DFT (PBEsol) gives In4GaP3Sb2 (R3m) ((11-20) in-plane biaxial strain of +1.6%, no out-of-plane cell relaxation) (remark: without LO-TO splitting) an ω_max(Γ) of 299 1/cm.
r²SCAN+D3(BJ)-ATM gives YAgTe2 (P-3m1) (remark: without LO-TO splitting) an ω_max(Γ) of 182 1/cm.
BEEF-vdW predicts that D022 TaAl3 ((001) in-plane biaxial strain of +1%) (remark: without LO-TO splitting) has an ω_max(Γ) of 338 1/cm.
GFN1-xTB (tight binding) gives Al5As4Sb (R3m) (remark: without LO-TO splitting) an ω_max(Γ) of 407 1/cm.
DFT (r2SCAN) gives SrZnOTe (P6_3mc) ((10-10) in-plane biaxial strain of +1.5%, no out-of-plane cell relaxation) (remark: without LO-TO splitting) an ω_max(Γ) of 574 1/cm.
DFT (PBEsol) gives Cd3Hg2S4Te (Imm2) ((100) in-plane biaxial strain of +1.5%) (remark: without LO-TO splitting) an ω_max(Γ) of 264 1/cm.
DFT (r2SCAN) gives Lu2Hf2O5Se2 (I4/mmm) (at the lattice parameters of La2Hf2O5Se2) (remark: without LO-TO splitting) an ω_max(Γ) of 798 1/cm.
DFT (PBEsol) predicts that MgCd2Te3 (Cmc2_1) (ε_[001] = -2.25%, uniaxial) (remark: without LO-TO splitting) has an ω_max(Γ) of 248 1/cm.
hybrid DFT (HSE06) predicts that CaMgAu2Sn (I-4m2) (at the lattice parameters of SrMgAu2Sn) (remark: without LO-TO splitting) has an ω_max(Γ) of 214 1/cm.
DFT (PBEsol) predicts that MoFeCoPb (F-43m) (at the lattice parameters of CrFeCoPb) (remark: without LO-TO splitting) has an ω_max(Γ) of 223 1/cm.
B3LYP+SOC gives Ag2CdSiSe4 (I-42m) (ε_[001] = -0.5%, uniaxial) (remark: without LO-TO splitting) an ω_max(Γ) of 392 1/cm.
DFT (PBEsol) gives CuIn2BiSe2 (I-4m2) (remark: without LO-TO splitting) an ω_max(Γ) of 192 1/cm.
DFT (r2SCAN) predicts that WH (P6_3/mmc) ((0001) in-plane biaxial strain of -4.5%) (remark: without LO-TO splitting) has an ω_max(Γ) of 1135 1/cm.
DFT (r2SCAN) gives CsAcF4 (P4/mmm) (ε_[001] = +3%, uniaxial) (remark: without LO-TO splitting) an ω_max(Γ) of 343 1/cm.
DFT (r2SCAN) predicts that Ta5W (P-3m1) (pressurized to 4 GPa) (remark: without LO-TO splitting) has an ω_max(Γ) of 184 1/cm.
r²SCAN+D3(BJ) gives 1T-VTe2 (sheared by +4.5% between the [1-100] and [11-20] axes) (remark: without LO-TO splitting) an ω_max(Γ) of 267 1/cm.
r²SCAN+D3(BJ) gives Ti3SSe3Te2 (P3m1) (remark: without LO-TO splitting) an ω_max(Γ) of 343 1/cm.
rVV10 predicts that SnGeO2 (P4mm) ((001) in-plane biaxial strain of -4.5%) (remark: without LO-TO splitting) has an ω_max(Γ) of 523 1/cm.
DFT (PBEsol) predicts that YCuIn3 (I4mm) (remark: without LO-TO splitting) has an ω_max(Γ) of 246 1/cm.
PET-OMAD-S (machine-learned potential) gives CaLu2O4 (Cmcm) (remark: without LO-TO splitting) an ω_max(Γ) of 514 1/cm.
hybrid DFT (HSE06) predicts that FeB-type HfSi (pressurized to 7.5 GPa) (remark: without LO-TO splitting) has an ω_max(Γ) of 443 1/cm.
r²SCAN+rVV10 predicts that In2CdF4 (I4/mmm) ((001) in-plane biaxial strain of +1.2%) (remark: without LO-TO splitting) has an ω_max(Γ) of 366 1/cm.
DFT (PBEsol) gives Sn4SiGe5 (R3m) (pressurized to 2 GPa) (remark: without LO-TO splitting) an ω_max(Γ) of 368 1/cm.
MACE-MPA-0 (machine-learned potential) gives Ba3Zn2As4 (C2/m) (remark: without LO-TO splitting) an ω_max(Γ) of 205 1/cm.